Simulation summary

Na3AsS4 (P-421c) / DFT (r2SCAN) / cell volume per atom 22 A^3/atom
titanium nickel nitride Ti3Ni3N (Fd-3m) / DFT (r2SCAN) / cell volume per atom 12 A^3/atom
thallium barium manganese chloride Tl2BaMnCl6 (P21/c) / r2SCAN+U+rVV10 / cell volume per atom 29 A^3/atom
MgNi(OH)2Cl2 (P3m1) / r2SCAN+U+rVV10 / cell volume per atom 12 A^3/atom
Ca-Sc-Mg-Au compound CaScMg2Au4 (R-3m) / DFT (r2SCAN) / cell volume per atom 20 A^3/atom
RbCsGeSeS2 (C2/m) / r2SCAN+rVV10 / cell volume per atom 33 A^3/atom
MgSeF6 (P21/c) / DFT (r2SCAN) / cell volume per atom 13 A^3/atom
C11H9FN2O3 (P-1) / r2SCAN+rVV10 / cell volume per atom 9 A^3/atom